DFT results

When monoclinic SrMnSi2O6 (space group No. 15) is calculated with r2SCAN+U, the mean on site force constant (Sr) is 125 N/m, the mean on site force constant (Mn) is 146 N/m, the mean on site force constant (Si) is 716 N/m and the mean on site force constant (O) is 303 N/m.
We ran r2SCAN and r2SCAN+rVV10 on monoclinic PtTe2F (space group No. 12) and found that its highest polar longitudinal frequency is 420 cm-1.
We ran r2SCAN+rVV10 on Ba3Al2P4 (space group Pnma) and found that its volume is 27 Å³/atom.
When tetragonal Sr2MgIrO6 (space group No. 87) is calculated with r2SCAN, the mean phonon frequency (Sr) is 124 cm-1, the mean phonon frequency (Mg) is 339 cm-1, the mean phonon frequency (Ir) is 209 cm-1 and the mean phonon frequency (O) is 415 cm-1.
When rock-salt TiC (space group Fm-3m) is calculated with r2SCAN, the rms displacement along one axis at 0 K (Ti) is 0.035 Å and the rms displacement along one axis at 0 K (C) is 0.050 Å.
When monoclinic Ba2SrUO6 (space group No. 14) is calculated with r2SCAN, the mean phonon frequency (Ba) is 94 cm-1, the mean phonon frequency (Sr) is 154 cm-1, the mean phonon frequency (U) is 168 cm-1 and the mean phonon frequency (O) is 334 cm-1.
When orthorhombic CaZnO2 (space group No. 33) is calculated with r2SCAN, the elastic constant (C11) is 145 GPa, the elastic constant (C12) is 117 GPa, the elastic constant (C13) is 85.7 GPa, the elastic constant (C22) is 148 GPa, the elastic constant (C23) is 98.9 GPa and the elastic constant (C33) is 78.5 GPa.
When tetragonal PbTiO3 (space group P4mm) is calculated with r2SCAN, the largest shear thickness coupling k2 is 29.4 %, the largest clamped film e31f is 2.62 C/m² and the largest harvesting figure is 18.7 GPa.
We ran HSE06 on SrLaScO4 (space group Cmc21) and found that its electronic permittivity is 3.95, its refractive index is 1.99, its birefringence is 0.037, its reflectance below the gap is 0.109 and its electronic polarisability is 12.2 Å³ per formula unit.
We ran r2SCAN+rVV10 on monoclinic Ag2AlTe3 (space group No. 9) (temp. 300 K) (remark: metallic, and in good metals electrons carry most of the heat; the lattice part leaves out scattering by electrons, so may be too high) and found that its lattice thermal conductivity is 1.3 W/(m K), its isotopically pure lattice thermal conductivity is 1.3 W/(m K), its lattice thermal conductivity in 100 nm grains is 0.84 W/(m K), its lattice thermal diffusivity is 1.0 mm²/s, its isochoric heat capacity is 1.31 MJ/(m³ K) and its heat capacity weighted anharmonic linewidth percent of frequency is 3.4.
We ran r2SCAN+SOC on Ba2Cu2HfS5 (space group C2/m) (remark: The undoped crystal's own electrons and holes change the coefficient by 10 μV/K or more up to 10¹⁹ per cm³ at 600 K and up to 10²⁰ at 900 K, and the second set's often at heavier doping and lower temperature too. Those values, of which some even have their sign reversed, hang on the gap, and on giving electrons and holes the same relaxation time. r2SCAN usually makes a gap too narrow. HSE06 gives these bands a gap of 1.07 eV) and found that its undoped Seebeck coefficient (best conducting, 300 K) is -186 μV/K, its undoped Seebeck coefficient (best conducting, 600 K) is -200 μV/K, its undoped Seebeck coefficient (best conducting, 900 K) is -199 μV/K, its undoped Seebeck coefficient (second, 300 K) is -257 μV/K, its undoped Seebeck coefficient (second, 600 K) is -42 μV/K and its undoped Seebeck coefficient (second, 900 K) is 62 μV/K.
We ran r2SCAN on X1-Y2SiO5 (temp. 600 K) and found that its median free path (heat carriers) is 4.7 nm, its median speed (heat carriers) is 3.3 km/s and its median lifetime (heat carriers) is 1.4 ps.
We ran r2SCAN on orthorhombic SnGeSe2 (space group No. 26) and found that its powder d is 29.3 pm/V, its largest d with pump and harmonic polarised alike is 38.7 pm/V and its Miller ratio is 0.013 pm/V.
When holes in AgPb2Br5 (space group C2/c) is calculated with HSE06+SOC, the Seebeck coefficient at 300 K (doping 1e+18 per cm³) is 550 μV/K, the Seebeck coefficient at 300 K (doping 1e+19 per cm³) is 352 μV/K, the Seebeck coefficient at 300 K (doping 1e+20 per cm³) is 158 μV/K and the Seebeck coefficient at 300 K (doping 1e+21 per cm³) is 28 μV/K.
We ran r2SCAN on orthorhombic SmBS3 (space group No. 33) (temp. 600 K) and found that its frequency below which heat is carried (50%) is 38 cm-1 and its frequency below which heat is carried (90%) is 92 cm-1.
When rhombohedral InZr2(PO4)3 (space group No. 167) is calculated with r2SCAN, the isochoric specific heat at 298 K is 0.519 J/(g K).